{"compound": "LiNbO2", "space_group": "P63/mmc", "method": "r2SCAN+rVV10", "bulk modulus [GPa]": 171}
{"compound": "Rb5 Se4 Tl1", "space_group": "Pmmn", "system": "(120) slab", "method": "r2SCAN+rVV10", "surface energy [J/m²]": 0.31}
{"compound": "Zn2SeS", "space_group": "R3m", "system": "(01-18) surface", "method": "r²SCAN", "surface energy [J/m²]": 0.47}
{"compound": "B1 Na3 P2", "space_group": "P2_1/c", "method": "r2SCAN+rVV10", "energy of formation [eV per atom]": -0.45}